Task: estimate the r2SCAN+rVV10 result for Er-doped orthorhombic Pbcn HfO<sub>2</sub> with 6.25% of cation sites doped and charge-compensating O vacancies on 1.56% of O sites (Hf<sub>30</sub>Er<sub>2</sub>O<sub>63</sub> SQS supercell, one configuration, matched to the polar phase's (001) plane at -2% biaxial strain, own lowest-energy orientation).
Answer: effective coordination number of Er 5.4, mean bond length of Er 2.210 Å, effective coordination number of Hf 5.7, mean bond length of Hf 2.071 Å, effective coordination number of O 2.9 and mean bond length of O 2.077 Å

Q: What does ωB97M-V/SMD//B3LYP-D4 with no outer waters give for the aqueous conversion of [Bi(C6H4O2)(OH)(H2O)2] (roughly square pyramidal, singlet, ligand bound by 2 phenolic O) to [Bi(C6H4O2)(OH)] (trigonal pyramidal, singlet, ligand bound by 2 phenolic O) (balanced by liquid water; ligand, in any protonation state: catecholate) (remark: not checked against measurements)?
A: The standard Gibbs energy change at 25 °C is -5.3 kJ/mol.

Task: estimate the DFT-LDA result for 8-formula-unit perovskite CaTiO<sub>3</sub> supercell with 1 K for Ca and 1 Ta for Ti (one SQS realization, zero-stress geometry, s.g. P1, a ≤ b ≤ c in pseudocubic notation) (remark: not checked against measurements; the perovskite cell's tilts and polarity may come from its cation order).
Answer: mean bond angle at the anions that join octahedra 155.0 degrees and largest deviation of a cell angle from 90° 0.9 degrees

Task: estimate the ωB97M-V//r2SCAN+rVV10 result for the reaction H2(g) + C2H5* → H* + C2H6(g) (exchange with a surface group; the molecule's H atom bonds to the surface group's C atom, and the rest of the molecule stays on the surface) at a surface Al atom on otherwise unpassivated AlN(10-10) surface (H on an adjacent N, 1.23 nm² surface cell) (remark: not checked against measurements).
Answer: activation barrier (from the adsorbed state) 1.12 eV, transition-state energy (relative to the separated reactants) 0.83 eV and reverse barrier (from the adsorbed products) 1.43 eV

Task: estimate the r²SCAN result for the complex formed by a Si atom occupying a Ga lattice site and an In atom occupying a Ga lattice site in wurtzite GaN (charge +1, C1 symmetry, local vibrational mode: the 5th highest of 7, in a phonon gap) (remark: its lab check passed, but had no case like this).
Answer: isotope shift of the harmonic wavenumber (³⁰Si in place of ²⁸Si at the defect's Si) -5.9 cm-1 and isotope shift of the harmonic wavenumber (¹⁵N in place of ¹⁴N at an N 1.76 Å from the defect's Si) -1.8 cm-1

Task: estimate the r2SCAN+rVV10 on rescaled r2SCAN geometries result for C trapped at a vacancy of Ni in Ni2Al3 (P-3m1) (remark: not checked against measurements).
Answer: log10 of the vacancies per host atom needed to trap half of the C (100 °C) -15.7, log10 of the vacancies per host atom needed to trap half of the C (400 °C) -8.6 and log10 of the vacancies per host atom needed to trap half of the C (800 °C) -5.4

Task: estimate the PBE0-D3(BJ)//ωB97X-D3(BJ) result for the gas-phase dissociative ionization e⁻ + GeH2(NMe2) → GeH2 + NMe2⁺ (rearranged) + 2 e⁻ (remark: not checked against measurements).
Answer: thermochemical threshold energy at 0 K 8.01 eV

Task: estimate the r2SCAN ΔSCF on r2SCAN+rVV10 geometries result for a Zn atom (in C2H5Zn; bonded to C, and to 3 Ni of the surface) of the adsorbed product of the step ZnEt2 → ZnEt* + Et* on pristine Ni(111) (adsorbate coverage of 1.20 per nm²) (remark: its lab check passed, but had no case like this; its calibration, in a metal, may not carry over; the product may have lower forms).
Answer: core-level Zn 2p3/2 binding energy (from the Fermi level, calibrated to one measured line) 1020.98 eV

Q: What does DD-PBE0 on HSE06 geometries give for the complex formed by a Ti atom occupying a Si lattice site and a Mg atom occupying a Si lattice site in 4H-SiC (4H, charge state 0, S = 1, kk configuration on the Si sublattice, approx. C1 symmetry) (remark: the ground state is unsure)?
A: The net spin on all the C atoms is 1.78 electrons, the net spin on all the Mg atoms is 0.10 electrons, the net spin on all the Si atoms is 0.08 electrons and the net spin on all the Ti atoms is 0.04 electrons.

Task: estimate the LAK on r2SCAN geometries result for an O atom (neighbours Ga at 1.89 Å (which has 3 O), Ga at 1.90 Å (5 O), Ga at 1.93 Å (5 O); 2.57 Å from the defect) at an O vacancy with one H 2.1 Å away (charge 0; as H on metal; the missing O was bonded to 3 Ga; the metals nearest to the vacant site are Ga at 1.7 Å, Ga at 2.2 Å, Ga at 2.4 Å, Ga at 3.2 Å and Ga at 3.4 Å) in amorphous InGaO_x (In/Ga = 1/5) (remark: not checked against measurements; a learned potential made the glass; this form is never the stable one in HSE06).
Answer: isotropic ¹⁷O hyperfine coupling -65.4 MHz, principal ¹⁷O hyperfine value (smallest in size) -52.2 MHz, principal ¹⁷O hyperfine value (middle in size) -52.9 MHz and principal ¹⁷O hyperfine value (largest in size) -91.1 MHz

Q: What does RPBE//r2SCAN+rVV10 give for the removal of one surface atom as SiI(g) on initially clean Si(111)-(2×2) adatom–rest-atom surface after adsorption of 5.2 I atoms per nm² (1.53 nm² slab cell) (remark: not checked against measurements; a rebuilt layer, which a real surface needn't reach; an upper bound)?
A: The removal energy (at the easiest site found, with any ligands taken from the surface) is 2.99 eV.

Q: What does RPBE//rev-vdW-DF2 give for the IrF<sub>6</sub>* → IrF<sub>5</sub>* + F* elementary reaction on Si-terminated IrSi ((011) facet, axes b < a < c) with an I precoverage of 7.6 per nm² (slab cell with a surface area of 1.57 nm²) (remark: the layer rearranges into a higher form than its reference, and a lower one may exist; any barrier to entering the layer is left out)?
A: The energy of the transition state relative to the gas-phase reactant is -0.35 eV.

Task: estimate the HSE result for the complex formed by a Zn atom occupying a Sn lattice site and a N atom occupying an O lattice site in cassiterite (SnO<sub>2</sub>) (global-minimum configuration found for each charge state) (remark: not checked against measurements).
Answer: relaxation volume (charge +3, Fermi level at the valence band top) 8.6 Å³, relaxation volume (charge +3, Fermi level at the conduction band bottom) 35.0 Å³, slope of the formation energy with tensile biaxial strain in the (001) plane (charge +3, Fermi level at the valence band top) -141 meV/%, slope of the formation energy with tensile strain under uniaxial stress along [100] (charge +3, Fermi level at the valence band top, minimum over orientations) -47 meV/% and slope of the formation energy with tensile strain under uniaxial stress along [100] (charge +3, Fermi level at the valence band top, maximum over orientations) -11 meV/%

Task: estimate the r²SCAN result for an In atom (with a share of the trapped electrons; neighbours O at 2.11, 2.11 and 2.24 Å; nearest metal In at 2.91 Å; 3.6 Å from the defect) at an O vacancy holding one H (charge -1; as H on metal; the missing O was bonded to 1 In and 2 Ga; nearest metals Ga at 1.9 Å, Ga at 1.9 Å, Zn at 3.0 Å, Ga at 3.1 Å and Ga at 3.2 Å) in In-Ga-Zn oxide (amorphous, 1:2:1 metal atomic ratio) (remark: such values missed their lab check, which had only other elements; a learned potential made the glass; it may ionize in a larger cell; metals trap two of the electrons, and in HSE06 such forms are almost never as stable as charge +1; includes a lasting rearrangement of the glass).
Answer: quadrupole coupling C_Q of ¹¹⁵In -324 MHz and field-gradient asymmetry η 0.79

Q: What does r2SCAN+rVV10 give for the etch step (*O)SiF3 + CF3(g) → *O• + SiF3(CF3)(g) (CF3• breaking the last Si-O back bond, from the Si side; once the site has reacted with 2 HF) on (101) surface of α-cristobalite SiO<sub>2</sub> with 4.9 fluorine atoms per square nanometer (A<sub>cell</sub> = 1.63 nm²) (remark: charges from the smooth valence density)?
A: The Bader charge of the reacting Si atom at the transition state is 3.19 e, the Bader charge of the reacting O atom at the transition state is -1.05 e and the Bader charge of the reacting C atom at the transition state is 1.28 e.

Task: estimate the r²SCAN result for an In atom (bonded to 6 O; to 5 O without the defect; 2.56 Å from the defect) at interstitial H (charge +1; as a hydroxyl; nearest metals Zn at 2.4 Å, Zn at 2.5 Å, In at 2.6 Å, Ga at 2.6 Å and Ga at 2.8 Å) in In-Ga-Zn oxide (amorphous, 4:1:1 metal atomic ratio) (remark: such values missed their lab check, which had only other elements; a learned potential made the glass).
Answer: quadrupole coupling C_Q of ¹¹⁵In -300 MHz and field-gradient asymmetry η 0.80